First-principles data

r2SCAN+rVV10 gives BaPd4Bi12 in Im-3 an electrons per atom (filled shells, Ba 5p) of 6.0, a band centre from the Fermi level (filled shells, Ba 5p) of -14.45 eV, an electrons per atom (filled shells, Pd 4d) of 9.3, a band centre from the Fermi level (filled shells, Pd 4d) of -3.48 eV, an electrons per atom (filled shells, Bi 6s) of 1.9 and a band centre from the Fermi level (filled shells, Bi 6s) of -11.03 eV.
r²SCAN gives Ta5NbC6 in C2/m a field gradient Vzz (Nb) of -0.17 ×10²¹ V/m², a field gradient's asymmetry (Nb) of 0.75, a quadrupole coupling size (Nb) of 1.35 MHz and a highest NQR line (Nb) of 0.215 MHz.
r2SCAN+rVV10 predicts that KSrTbBr6 in P-31c has a distance to the next valence band of 0.00 eV.
r2SCAN shifted to the HSE06 gap + SOC gives BiIn2S4 in P4/nnc a theoretical onset above band gap of 0.25 eV, an onset of direct absorption at 10 per μm of 2.44 eV, a direct absorption at 589 nm of 0.00 per μm and an efficiency of an ideal solar cell 0.5 μm thick by direct absorption of 12.4 %.
r²SCAN predicts that Hf4Mn3Ni in P2/m has a volume of 17.3 Å³ per atom.
HSE gives PdSb2O6 in P4_2/mnm a theoretical band gap of 1.16 eV.
r2SCAN+U gives K2FeTeO6 in R-3m a nearest neighbours (Fe–O) of 1.91 Å, a nearest neighbours (Te–O) of 1.91 Å and a nearest neighbours (K–O) of 2.71 Å.
HSE gives NaPrCr2O8 in I-4m2 (remark: 4f levels left out) a theoretical least direct gap of 3.63 eV.
r2SCAN shifted to the HSE06 gap predicts that Ba3Ge6O12N2 in P-3 has a refractive index at 589 nm (across c) of 1.80 and a refractive index at 589 nm (along c) of 1.84.
r²SCAN predicts that Zn2Pt2O7 in Fd-3m has a magnetisation of 0.17 T and a spin polarisation at Fermi level of -61 %.
r2SCAN+U predicts that NiScAlO4 in Imma has a quadrupole coupling size (Sc) of 8.41 MHz, a highest NQR line (Sc) of 1.68 MHz, a field gradient Vzz (Al) of -0.57 ×10²¹ V/m², a field gradient's asymmetry (Al) of 0.02, a quadrupole coupling size (Al) of 2.01 MHz and a highest NQR line (Al) of 0.602 MHz.
r²SCAN predicts that Sc2Sn3 in Fdd2 has a unscreened plasma energy of free electrons of 3.16 eV, a least unscreened plasma energy over polarisations of 2.91 eV, a lowest plasmon of 14.37 eV, a plasmonic quality −ε1/ε2 at 633 nm of 0.11, a sunlight absorbed by an opaque piece of 37 % and a daylight through a 10 nm film of 18 %.